Relaxed structures from a DFT study of B on Ga's site at the Sb core of the 30° Shockley partial in GaSb (F-43m)

They can include metastable forms and reference structures, such as a clean host or a free molecule. Learned potentials proposed many of the starting structures, and made any amorphous part.

Carriers that the clean core traps (288 Ga and 288 Sb atoms, charge +2), relaxed in r2SCAN:
576
Lattice="23.1983 -21.2788 1.0439 21.9976 21.2788 -0.9209 0 0 17.3492" pbc="T T T"
Sb 13.515 10.18 -0.39
Ga 16.039 11.051 -0.252
Ga 31.075 11.065 -0.314
Sb 18.602 6.638 -0.2
Sb 26.128 6.624 -0.167
Ga 21.112 7.511 -0.167
Ga 28.624 7.503 -0.223
Sb 21.083 10.168 -0.183
Sb 28.591 10.156 -0.231
Ga 23.589 11.046 -0.178
Sb 16.068 13.717 -0.222
Ga 18.589 14.594 -0.152
Ga 26.091 14.588 -0.172
Sb 23.708 3.085 -0.079
Ga 18.67 3.983 -0.126
Ga 26.202 3.97 -0.105
Sb 23.591 13.705 -0.141
Sb 26.12 17.246 -0.091
Sb 18.658 17.255 -0.058
Ga 21.179 18.154 -0.035
Ga 23.83 0.431 0.053
Ga 16.459 0.45 0.059
Sb 14.016 -0.481 0.151
Ga 14.036 -3.144 0.305
Ga 29.069 -3.097 0.267
Sb 31.693 -7.503 0.435
Sb 34.227 -3.88 0.435
Ga 11.609 -6.826 0.501
Ga 34.211 -6.567 0.536
Sb 11.626 -4.212 0.507
Sb 9.077 -7.581 0.637
Ga 6.608 -3.129 0.766
Ga 36.772 -3.041 0.928
Sb 6.653 -0.451 0.93
Ga 4.216 0.483 1.045
Sb 44.598 -0.457 1.182
Ga 42.121 0.446 1.252
Sb 4.567 3.124 1.304
Sb 36.937 -0.397 1.417
Ga 7.123 3.993 1.371
Sb 7.18 6.653 1.479
Ga 37.319 4.054 1.625
Sb 37.357 6.692 1.665
Ga 9.717 7.502 1.692
Sb 12.358 3.046 1.831
Sb 34.835 3.214 1.831
Ga 32.363 7.563 1.801
Sb 32.341 10.202 1.826
Ga 12.255 11.096 1.752
Ga 14.865 3.976 1.948
Sb 14.809 6.636 1.861
Sb 29.888 6.634 1.936
Sb 17.308 10.176 1.93
Ga 27.339 11.036 1.946
Sb 10.367 -0.674 2.004
Ga 29.951 3.978 2.007
Sb 22.371 6.626 2.011
Ga 17.326 7.516 1.953
Ga 24.873 7.503 2.002
Sb 24.84 10.159 1.987
Ga 19.823 11.052 1.983
Sb 19.838 13.713 2.022
Sb 27.33 13.689 1.978
Ga 22.347 14.596 2.038
Sb 32.522 -0.44 2.132
Sb 19.94 3.092 2.066
Sb 27.464 3.088 2.066
Ga 22.443 3.97 2.077
Sb 22.402 17.255 2.13
Ga 24.907 18.153 2.104
Sb 25.132 -0.453 2.212
Ga 20.095 0.442 2.243
Ga 27.626 0.433 2.17
Ga 22.766 -17.264 2.346
Sb 17.607 -0.449 2.289
Ga 12.734 0.44 2.264
Sb 20.264 -18.167 2.385
Sb 22.837 -14.609 2.435
Ga 25.347 -13.723 2.443
Ga 22.834 -6.641 2.443
Sb 22.772 -3.985 2.372
Ga 17.754 -3.104 2.397
Ga 25.276 -3.107 2.376
Ga 17.851 -13.709 2.499
Sb 17.856 -11.058 2.526
Sb 25.372 -11.064 2.476
Ga 20.355 -10.177 2.477
Ga 27.887 -10.185 2.521
Sb 20.332 -7.522 2.459
Sb 27.88 -7.526 2.495
Ga 15.315 -6.662 2.538
Sb 15.272 -4.007 2.483
Sb 30.354 -3.981 2.479
Ga 32.864 -3.057 2.532
Ga 30.396 -6.641 2.577
Ga 10.336 -3.262 2.614
Sb 32.941 -11.097 2.685
Ga 12.85 -10.222 2.663
Sb 12.834 -7.58 2.693
Sb 35.476 -7.503 2.739
Ga 34.81 0.702 2.67
Ga 7.824 -6.714 2.822
Sb 7.839 -4.07 2.882
Ga 38.007 -6.657 2.979
Ga 8.112 0.455 2.993
Sb 38.065 -3.994 3.072
Ga 40.61 -3.129 3.161
Sb 3.051 -0.457 3.217
Ga 0.578 0.457 3.286
Sb 40.889 -0.474 3.405
Ga 38.419 0.392 3.517
Sb 8.431 3.071 3.526
Sb 38.541 3.083 3.739
Ga 10.998 3.886 3.922
Sb 10.994 6.576 3.893
Ga 36.114 7.557 3.852
Sb 13.515 10.18 3.949
Ga 33.63 4.168 3.99
Sb 33.592 6.775 3.983
Ga 13.513 7.5 4.004
Ga 31.093 11.054 4.02
Sb 18.595 6.631 4.139
Ga 28.635 7.516 4.11
Sb 28.597 10.168 4.104
Ga 16.036 11.059 4.087
Sb 16.057 13.727 4.12
Sb 16.149 3.091 4.16
Sb 31.211 3.089 4.16
Ga 18.663 3.973 4.215
Ga 26.205 3.969 4.23
Sb 26.139 6.625 4.167
Ga 21.106 7.508 4.172
Sb 21.083 10.167 4.154
Ga 23.59 11.048 4.159
Sb 23.601 13.709 4.194
Ga 18.58 14.595 4.193
Ga 26.105 14.595 4.164
Sb 26.156 17.256 4.243
Ga 31.281 0.407 4.311
Sb 23.712 3.088 4.256
Sb 18.639 17.256 4.293
Ga 21.156 18.152 4.31
Sb 28.809 -0.456 4.393
Sb 21.393 -0.449 4.397
Ga 16.292 0.445 4.428
Ga 23.88 0.435 4.374
Sb 24 -18.159 4.511
Ga 26.521 -17.258 4.523
Ga 21.511 -3.103 4.531
Sb 13.79 -0.476 4.544
Ga 19.021 -17.272 4.57
Sb 26.598 -14.602 4.616
Ga 21.586 -13.723 4.61
Sb 21.603 -11.065 4.644
Ga 24.11 -10.182 4.641
Sb 24.092 -7.525 4.622
Ga 19.078 -6.645 4.629
Ga 26.603 -6.65 4.649
Sb 19.019 -3.991 4.563
Sb 26.546 -3.993 4.569
Ga 14.009 -3.126 4.646
Ga 29.054 -3.102 4.611
Sb 19.087 -14.614 4.651
Ga 29.122 -13.722 4.681
Sb 29.158 -11.058 4.704
Ga 16.607 -10.183 4.705
Sb 16.584 -7.533 4.692
Sb 14.121 -11.087 4.798
Ga 31.684 -10.178 4.827
Sb 31.699 -7.502 4.77
Ga 11.547 -6.652 4.847
Sb 34.247 -3.882 4.768
Ga 34.219 -6.568 4.869
Sb 11.522 -3.982 4.859
Sb 9.071 -7.576 4.974
Ga 6.668 -3.142 5.098
Ga 36.815 -3.084 5.245
Sb 6.915 -0.475 5.208
Ga 34.897 0.697 5.183
Ga 4.417 0.456 5.335
Sb 44.511 -0.458 5.553
Ga 42.031 0.449 5.64
Sb 4.595 3.114 5.63
Sb 37.182 -0.467 5.701
Ga 7.138 3.984 5.69
Sb 7.192 6.648 5.803
Ga 37.345 4.059 5.92
Sb 37.367 6.695 5.999
Ga 9.723 7.501 6.022
Sb 34.875 3.195 6.081
Ga 12.255 11.098 6.09
Sb 12.319 3.027 6.187
Sb 14.796 6.62 6.204
Ga 32.356 7.572 6.185
Sb 32.34 10.209 6.185
Ga 14.845 3.953 6.293
Ga 29.942 3.983 6.307
Sb 22.374 6.626 6.346
Sb 29.881 6.638 6.275
Ga 17.317 7.506 6.291
Ga 24.876 7.502 6.334
Sb 17.305 10.169 6.264
Sb 24.839 10.157 6.323
Ga 19.821 11.045 6.319
Ga 27.338 11.032 6.285
Sb 27.324 13.684 6.322
Sb 32.746 -0.383 6.414
Sb 19.946 3.093 6.401
Sb 27.457 3.088 6.407
Ga 22.447 3.971 6.413
Sb 19.842 13.706 6.354
Ga 22.351 14.594 6.369
Ga 24.917 18.158 6.427
Ga 20.123 0.442 6.539
Sb 22.411 17.254 6.455
Sb 17.643 -0.454 6.559
Sb 25.096 -0.456 6.578
Ga 27.576 0.433 6.552
Sb 20.248 -18.165 6.729
Ga 22.755 -17.262 6.689
Sb 22.768 -3.987 6.715
Ga 17.757 -3.108 6.72
Ga 25.271 -3.109 6.718
Sb 22.831 -14.606 6.775
Ga 17.858 -13.705 6.832
Ga 25.341 -13.715 6.783
Sb 25.373 -11.056 6.814
Ga 20.356 -10.176 6.818
Sb 20.329 -7.521 6.803
Sb 27.89 -7.515 6.832
Ga 22.831 -6.643 6.785
Sb 15.276 -4.012 6.802
Sb 30.378 -3.958 6.81
Ga 12.568 0.423 6.763
Sb 17.858 -11.055 6.866
Ga 27.89 -10.177 6.861
Ga 15.321 -6.666 6.863
Ga 30.409 -6.624 6.911
Ga 32.893 -3.019 6.854
Sb 32.943 -11.098 7.021
Ga 12.85 -10.225 6.965
Sb 12.838 -7.584 6.958
Sb 35.471 -7.502 7.081
Ga 10.306 -3.258 7.137
Ga 7.818 -6.724 7.167
Ga 38 -6.653 7.331
Sb 7.816 -4.084 7.256
Sb 38.045 -3.988 7.44
Ga 40.585 -3.117 7.512
Sb 3.107 -0.45 7.478
Ga 7.938 0.482 7.496
Ga 0.631 0.459 7.564
Sb 10.29 -0.666 7.749
Sb 40.767 -0.453 7.802
Sb 8.393 3.093 7.883
Ga 38.277 0.48 7.954
Sb 38.511 3.139 8.091
Sb 10.983 6.583 8.234
Ga 36.111 7.563 8.186
Ga 10.976 3.898 8.272
Ga 33.645 4.006 8.303
Sb 33.627 6.663 8.309
Ga 13.507 7.502 8.342
Sb 13.515 10.18 8.285
Sb 28.591 10.156 8.444
Ga 16.039 11.051 8.422
Ga 31.075 11.064 8.36
Sb 16.168 3.088 8.496
Sb 31.178 3.118 8.486
Ga 18.67 3.983 8.548
Sb 18.602 6.638 8.474
Sb 26.128 6.624 8.507
Ga 21.112 7.511 8.508
Ga 28.624 7.503 8.452
Sb 21.083 10.168 8.492
Ga 23.589 11.046 8.496
Sb 16.068 13.717 8.453
Sb 23.59 13.705 8.534
Ga 18.589 14.594 8.523
Ga 26.09 14.588 8.503
Ga 31.407 0.474 8.557
Sb 23.708 3.085 8.596
Ga 26.202 3.97 8.569
Sb 26.119 17.246 8.584
Sb 18.658 17.255 8.616
Ga 21.178 18.154 8.639
Sb 21.339 -0.449 8.748
Sb 28.913 -0.447 8.69
Ga 16.46 0.45 8.734
Ga 23.83 0.431 8.728
Sb 24.011 -18.158 8.839
Ga 26.531 -17.26 8.848
Sb 14.017 -0.481 8.824
Ga 19.016 -17.268 8.916
Sb 26.603 -14.604 8.944
Sb 19.003 -3.987 8.903
Sb 26.557 -3.985 8.903
Ga 21.498 -3.103 8.87
Ga 29.069 -3.097 8.941
Sb 19.082 -14.61 8.992
Ga 21.583 -13.722 8.951
Ga 29.129 -13.732 9.011
Sb 21.607 -11.064 8.982
Sb 29.16 -11.065 9.039
Ga 16.596 -10.186 9.043
Ga 24.113 -10.18 8.98
Sb 16.568 -7.533 9.033
Sb 24.1 -7.522 8.958
Ga 19.064 -6.643 8.969
Ga 26.611 -6.643 8.984
Ga 14.037 -3.144 8.979
Sb 14.098 -11.066 9.136
Sb 31.693 -7.503 9.109
Sb 34.227 -3.88 9.109
Ga 31.683 -10.181 9.162
Ga 11.61 -6.828 9.175
Ga 34.211 -6.567 9.21
Sb 11.627 -4.214 9.181
Sb 9.078 -7.582 9.311
Ga 6.607 -3.128 9.441
Ga 36.772 -3.041 9.603
Sb 6.65 -0.451 9.605
Ga 4.214 0.484 9.719
Sb 44.597 -0.457 9.856
Ga 42.12 0.446 9.926
Sb 4.567 3.124 9.978
Ga 7.122 3.993 10.046
Sb 36.937 -0.397 10.091
Sb 7.18 6.653 10.153
Ga 37.319 4.054 10.299
Sb 37.357 6.692 10.34
Ga 9.717 7.502 10.366
Ga 12.255 11.096 10.427
Sb 12.359 3.046 10.505
Sb 34.835 3.214 10.505
Sb 14.809 6.636 10.535
Ga 32.363 7.563 10.476
Sb 32.341 10.202 10.501
Ga 14.865 3.976 10.623
Sb 29.888 6.633 10.611
Ga 17.326 7.516 10.628
Sb 17.308 10.176 10.605
Ga 27.339 11.036 10.62
Sb 10.365 -0.674 10.677
Sb 19.94 3.092 10.741
Sb 27.464 3.087 10.741
Ga 29.951 3.978 10.682
Sb 22.371 6.626 10.686
Ga 24.873 7.503 10.677
Sb 24.84 10.159 10.662
Ga 19.823 11.052 10.657
Sb 19.838 13.713 10.697
Sb 27.33 13.689 10.653
Ga 22.347 14.596 10.712
Sb 32.522 -0.44 10.806
Ga 27.626 0.433 10.844
Ga 22.443 3.97 10.752
Sb 22.401 17.255 10.804
Ga 24.907 18.153 10.779
Sb 25.132 -0.453 10.887
Ga 12.734 0.439 10.937
Ga 20.096 0.442 10.918
Ga 22.766 -17.264 11.021
Sb 22.772 -3.985 11.047
Sb 17.608 -0.449 10.963
Sb 20.264 -18.167 11.06
Sb 22.837 -14.609 11.109
Ga 25.347 -13.723 11.117
Sb 20.332 -7.522 11.134
Ga 22.834 -6.641 11.118
Ga 17.754 -3.104 11.072
Ga 25.276 -3.107 11.051
Ga 17.851 -13.709 11.174
Sb 17.856 -11.058 11.201
Sb 25.372 -11.064 11.151
Ga 20.355 -10.176 11.152
Ga 27.887 -10.186 11.196
Sb 27.88 -7.526 11.17
Ga 15.315 -6.662 11.213
Sb 15.272 -4.007 11.157
Sb 30.354 -3.981 11.153
Ga 32.864 -3.057 11.206
Ga 12.851 -10.222 11.338
Ga 30.396 -6.641 11.252
Ga 10.337 -3.263 11.287
Ga 34.81 0.702 11.344
Sb 32.942 -11.097 11.36
Sb 12.835 -7.58 11.368
Sb 35.476 -7.503 11.414
Ga 7.825 -6.714 11.496
Sb 7.84 -4.07 11.556
Ga 38.007 -6.657 11.654
Sb 38.065 -3.994 11.747
Ga 8.111 0.456 11.665
Ga 40.611 -3.129 11.835
Sb 3.05 -0.457 11.892
Ga 0.577 0.457 11.961
Sb 40.889 -0.474 12.08
Ga 38.419 0.392 12.192
Sb 8.432 3.071 12.201
Sb 38.541 3.083 12.414
Ga 36.114 7.557 12.527
Ga 10.999 3.886 12.597
Sb 10.994 6.576 12.567
Sb 13.515 10.18 12.624
Ga 33.63 4.168 12.665
Sb 33.592 6.775 12.657
Ga 13.513 7.5 12.678
Ga 31.093 11.054 12.694
Sb 16.149 3.091 12.835
Sb 31.211 3.089 12.834
Sb 18.595 6.631 12.813
Sb 26.139 6.625 12.842
Ga 21.106 7.508 12.846
Ga 28.635 7.516 12.785
Sb 21.083 10.167 12.828
Sb 28.597 10.168 12.779
Ga 23.59 11.048 12.834
Ga 16.036 11.059 12.761
Sb 16.058 13.727 12.795
Ga 26.106 14.594 12.838
Sb 23.713 3.088 12.931
Ga 18.664 3.973 12.889
Ga 26.205 3.969 12.905
Sb 23.602 13.709 12.869
Ga 18.58 14.595 12.867
Sb 26.157 17.256 12.917
Ga 23.88 0.435 13.048
Ga 31.281 0.407 12.986
Sb 18.639 17.256 12.968
Ga 21.156 18.152 12.985
Sb 28.809 -0.456 13.067
Sb 21.393 -0.449 13.072
Ga 16.292 0.445 13.103
Sb 24 -18.159 13.186
Ga 19.021 -17.272 13.245
Ga 26.521 -17.258 13.198
Sb 19.019 -3.991 13.238
Sb 26.546 -3.993 13.243
Ga 21.511 -3.103 13.206
Sb 13.791 -0.475 13.218
Sb 19.087 -14.614 13.326
Sb 26.598 -14.602 13.291
Ga 21.586 -13.723 13.285
Sb 21.603 -11.064 13.318
Ga 24.11 -10.182 13.315
Sb 24.092 -7.525 13.296
Ga 19.078 -6.645 13.304
Ga 26.603 -6.65 13.323
Ga 14.009 -3.125 13.32
Ga 29.054 -3.102 13.285
Ga 29.122 -13.722 13.355
Sb 29.159 -11.058 13.379
Ga 16.607 -10.183 13.379
Sb 16.584 -7.532 13.367
Sb 31.699 -7.501 13.445
Sb 34.247 -3.882 13.443
Sb 14.121 -11.087 13.473
Ga 31.684 -10.178 13.501
Ga 11.547 -6.652 13.521
Ga 34.22 -6.568 13.544
Sb 11.522 -3.981 13.534
Sb 9.072 -7.576 13.648
Ga 6.669 -3.142 13.771
Ga 36.815 -3.084 13.92
Sb 6.917 -0.476 13.881
Ga 34.897 0.697 13.858
Ga 4.418 0.456 14.009
Sb 44.511 -0.458 14.228
Ga 42.031 0.449 14.315
Sb 4.595 3.113 14.305
Sb 37.182 -0.467 14.375
Ga 7.138 3.984 14.364
Sb 7.192 6.648 14.478
Ga 37.345 4.059 14.594
Sb 37.367 6.696 14.674
Ga 9.724 7.501 14.697
Sb 34.876 3.195 14.756
Ga 12.255 11.098 14.764
Sb 12.32 3.027 14.862
Sb 14.796 6.62 14.878
Sb 29.881 6.638 14.95
Ga 32.356 7.573 14.86
Sb 17.305 10.169 14.939
Sb 32.34 10.209 14.86
Ga 14.845 3.953 14.967
Ga 29.942 3.983 14.981
Sb 22.374 6.626 15.02
Ga 17.317 7.506 14.966
Ga 24.876 7.502 15.009
Sb 24.839 10.157 14.998
Ga 19.821 11.045 14.993
Ga 27.338 11.031 14.959
Sb 19.842 13.706 15.029
Sb 27.324 13.683 14.997
Ga 22.352 14.594 15.044
Sb 32.746 -0.383 15.089
Sb 19.946 3.093 15.076
Sb 27.457 3.088 15.082
Ga 22.447 3.971 15.088
Sb 22.412 17.254 15.13
Ga 24.918 18.158 15.102
Sb 17.643 -0.454 15.234
Ga 20.123 0.442 15.214
Ga 27.577 0.433 15.227
Sb 25.097 -0.456 15.253
Sb 20.248 -18.165 15.404
Ga 22.755 -17.263 15.364
Sb 22.831 -14.606 15.449
Sb 22.768 -3.987 15.39
Ga 17.756 -3.107 15.395
Ga 25.271 -3.109 15.392
Ga 12.567 0.423 15.437
Ga 17.858 -13.705 15.506
Ga 25.341 -13.715 15.457
Sb 17.858 -11.055 15.541
Sb 25.373 -11.056 15.488
Ga 20.356 -10.176 15.492
Ga 27.891 -10.177 15.536
Sb 20.329 -7.521 15.478
Sb 27.89 -7.515 15.506
Ga 15.321 -6.666 15.538
Ga 22.831 -6.643 15.46
Sb 15.275 -4.011 15.477
Sb 30.378 -3.958 15.484
Ga 32.894 -3.019 15.528
Ga 12.85 -10.225 15.64
Sb 12.838 -7.584 15.633
Ga 30.409 -6.624 15.585
Sb 32.943 -11.098 15.696
Sb 35.471 -7.502 15.755
Ga 7.818 -6.725 15.841
Ga 10.306 -3.259 15.812
Sb 7.816 -4.085 15.93
Ga 38 -6.653 16.005
Sb 38.045 -3.988 16.114
Ga 40.585 -3.116 16.187
Sb 3.109 -0.45 16.152
Ga 0.632 0.459 16.239
Ga 7.938 0.484 16.169
Sb 10.289 -0.666 16.425
Sb 40.767 -0.453 16.476
Ga 38.277 0.48 16.628
Sb 8.393 3.094 16.558
Sb 38.511 3.14 16.765
Ga 10.977 3.898 16.947
Sb 10.983 6.583 16.909
Ga 36.111 7.563 16.861
Ga 33.645 4.007 16.977
Sb 33.627 6.663 16.983
Ga 13.507 7.502 17.016
Ga 31.407 0.475 17.232
Sb 16.167 3.088 17.17
Sb 31.178 3.118 17.161
Sb 21.339 -0.45 17.423
Sb 28.914 -0.447 17.365
Sb 24.011 -18.158 17.514
Ga 26.532 -17.26 17.522
Ga 21.498 -3.103 17.544
Ga 19.016 -17.268 17.59
Sb 26.603 -14.604 17.619
Ga 21.583 -13.722 17.626
Sb 24.1 -7.522 17.633
Ga 19.064 -6.643 17.644
Sb 19.003 -3.987 17.577
Sb 26.557 -3.985 17.578
Sb 19.082 -14.61 17.666
Ga 29.129 -13.732 17.685
Sb 21.607 -11.064 17.657
Sb 29.16 -11.065 17.714
Ga 16.596 -10.186 17.718
Ga 24.113 -10.18 17.654
Sb 16.568 -7.533 17.708
Ga 26.611 -6.643 17.659
Sb 14.098 -11.066 17.81
Ga 31.683 -10.181 17.837
